Computed values

Pb₃S₂I₂ (C2/m); r2SCAN+SOC; average electron effective mass: 0.28 m_0
CdHgSeTe (P-4m2), Zn substituting for Cd, 1 in 8; DFT-HSE06; calculated maximum bandgap in the neighbourhood of the Fermi energy: 0.509 eV; calculated E_gap (HOMO-LUMO): 0.509 eV